Calculated properties

1. β-gallia, Ca substitutional on Ga paired with a Be substitutional on Ga, charge 0, at a 6-fold site of Ga and a 4-fold site of Ga, C1 symmetry, local vibrational mode: the highest of 2: HSE06 at r²SCAN's lattice (remark: its lab check passed, but had no case like this) harmonic vibrational wavenumber 923 cm^-1